DFT results

triclinic metaboric acid (HBO₂) [P1, triclinic]
functional: DFT (r2SCAN)
calculated energy band gap: 7.2 eV

tetragonal InSn₂ICl₄ [I4/mcm, tetragonal]
functional: DFT (r2SCAN)
calculated energy band gap: 2.1 eV

monoclinic RbAlTiO₄ [Cm, monoclinic]
functional: GW (G0W0 from r2SCAN)
calculated energy band gap: 7.0 eV

hexagonal NaPbSb [P6₃mc, hexagonal]
functional: hybrid DFT (HSE06)
calculated energy band gap: 0.1 eV

marcasite-type osmium diantimonide
functional: hybrid DFT (HSE06)
calculated energy band gap: 0.8 eV
experiment: band gap 0.2 eV

trigonal Si₂ICl [P3m1, trigonal]
functional: hybrid DFT (HSE06)
calculated energy band gap: 1.5 eV

tetragonal K₂TlCl₃ [P4/mmm, tetragonal]
functional: hybrid DFT (HSE06)
calculated energy band gap: 4.6 eV

triclinic MoSe₂O₇ [P1, triclinic]
functional: r2SCAN+rVV10
calculated energy band gap: 2.2 eV

triclinic Sb₃O₅F₃ [P1, triclinic]
functional: r2SCAN+D4
calculated energy band gap: 3.4 eV

tetragonal Rb₄BaAs₂Se [I4/mcm, tetragonal]
functional: an optimally tuned hybrid with spin-orbit coupling
calculated energy band gap: 1.5 eV

monoclinic TiO(SeO₄) [P2₁/c, monoclinic]
functional: hybrid DFT (HSE06)
calculated energy band gap: 5.0 eV

(NS2)(AsF6) [C2/m]
functional: hybrid DFT (HSE06)
calculated energy band gap: 3.4 eV